Simulation summary

* Ti5Ga6 in Immm: r2SCAN electrons per atom (filled shells, Ti 3d) 3.0, band centre from the Fermi level (filled shells, Ti 3d) -1.54 eV, electrons per atom (filled shells, Ga 4s) 1.1, band centre from the Fermi level (filled shells, Ga 4s) -6.92 eV, electrons per atom (filled shells, Ga 4p) 2.3, band centre from the Fermi level (filled shells, Ga 4p) -3.28 eV
* triclinic Al2MgO16Si6 in P1, No. 1: r2SCAN electrons per atom (filled shells, Al 3p) 0.7, band centre from the valence band top (filled shells, Al 3p) -3.39 eV, electrons per atom (filled shells, Si 3p) 0.9, band centre from the valence band top (filled shells, Si 3p) -4.57 eV, electrons per atom (filled shells, O 2p) 5.2, band centre from the valence band top (filled shells, O 2p) -2.74 eV
* C3H7ClOSn in P21/c: r2SCAN+rVV10 electrons per atom (filled shells, C 2p) 3.0, band centre from the valence band top (filled shells, C 2p) -4.80 eV, electrons per atom (filled shells, O 2p) 4.8, band centre from the valence band top (filled shells, O 2p) -3.93 eV, electrons per atom (filled shells, Cl 3p) 5.5, band centre from the valence band top (filled shells, Cl 3p) -2.29 eV
* orthorhombic AsCa2PZn in Cmc2_1, No. 36: r2SCAN electrons per atom (filled shells, P 3p) 4.9, band centre from the valence band top (filled shells, P 3p) -2.17 eV
* IrAuZn2 in P4/mmm: r2SCAN electrons per atom (filled shells, Ir 5d) 8.5, band centre from the Fermi level (filled shells, Ir 5d) -2.73 eV, electrons per atom (filled shells, Au 5d) 9.8, band centre from the Fermi level (filled shells, Au 5d) -5.31 eV, electrons per atom (filled shells, Zn 3d) 10, band centre from the Fermi level (filled shells, Zn 3d) -7.56 eV
* Mg8IrAg2 in Immm: r2SCAN electrons per atom (filled shells, Ir 5d) 8.7, band centre from the Fermi level (filled shells, Ir 5d) -2.24 eV, electrons per atom (filled shells, Ag 4d) 9.9, band centre from the Fermi level (filled shells, Ag 4d) -5.57 eV
* hexagonal Fr3Sb in P6_3/mmc, No. 194: r2SCAN+rVV10 electrons per atom (filled shells, Sb 5s) 1.8, band centre from the Fermi level (filled shells, Sb 5s) -7.23 eV, electrons per atom (filled shells, Sb 5p) 4.7, band centre from the Fermi level (filled shells, Sb 5p) -0.46 eV
* CoRuIr2O8 in Cmmm: r2SCAN+U electrons per atom (filled shells, O 2p) 4.9, band centre from the Fermi level (filled shells, O 2p) -4.77 eV
* monoclinic AgCl4HgK in P2_1/m, No. 11: r2SCAN+rVV10 electrons per atom (filled shells, K 3p) 6.0, band centre from the valence band top (filled shells, K 3p) -12.13 eV, electrons per atom (filled shells, Ag 4d) 9.9, band centre from the valence band top (filled shells, Ag 4d) -1.61 eV, electrons per atom (filled shells, Hg 5d) 10, band centre from the valence band top (filled shells, Hg 5d) -5.84 eV
* monoclinic GeS5Y5 in C2/m, No. 12: r2SCAN electrons per atom (filled shells, Y 4d) 1.9, electrons per atom (filled shells, Ge 4s) 1.3, band centre from the Fermi level (filled shells, Ge 4s) -8.62 eV, electrons per atom (filled shells, Ge 4p) 3.3, band centre from the Fermi level (filled shells, Ge 4p) -2.00 eV, electrons per atom (filled shells, S 3p) 4.7
* monoclinic F10K4Pu in C2/m, No. 12: r2SCAN+U electrons per atom (filled shells, F 2p) 5.5, band centre from the valence band top (filled shells, F 2p) -1.38 eV
* triclinic C13H17ClN4O in P-1, No. 2: r2SCAN+rVV10 electrons per atom (filled shells, C 2p) 2.7, band centre from the valence band top (filled shells, C 2p) -4.84 eV, electrons per atom (filled shells, H 1s) 0.6, band centre from the valence band top (filled shells, H 1s) -5.32 eV, electrons per atom (filled shells, O 2p) 4.6, band centre from the valence band top (filled shells, O 2p) -3.12 eV